Simulation summary

According to r2SCAN+rVV10 and r2SCAN, C6H12N6O10Zn (space group P-1) has a strongest infrared line of 3386 cm-1, a strongest infrared line's intensity of 3236 km/mol, a total infrared intensity of 16204 km/mol and a highest polar longitudinal frequency of 3649 cm-1.

According to r²SCAN, Sr4Mg3F14 (strontium magnesium fluoride) (space group P-62m, #189) has a strongest infrared line of 216 cm-1, a strongest infrared line's intensity of 831 km/mol, a total infrared intensity of 5036 km/mol and a highest polar longitudinal frequency of 580 cm-1.

According to r²SCAN, Ca2Al2O5 (space group Ima2) has a strongest infrared line of 460 cm-1, a strongest infrared line's intensity of 900 km/mol, a total infrared intensity of 6466 km/mol and a highest polar longitudinal frequency of 900 cm-1.

At the r²SCAN level, CuGa5S8 (copper gallium sulfide) (space group P-42m, #111) shows a strongest infrared line of 297 cm-1, a strongest infrared line's intensity of 899 km/mol, a total infrared intensity of 4175 km/mol and a highest polar longitudinal frequency of 398 cm-1.